Calculated properties

At the GLLB-SC level, ZrHf3O8 (Cmmm) (+5.4% shear strain between [001] and [100]) shows a theoretical Eg of 6.66 eV. At the LDA level, Pb2TiVS6 (Pmm2) (+1.6% biaxial strain in the (001) plane, other dimensions held) shows a theoretical Eg of 0.00 eV.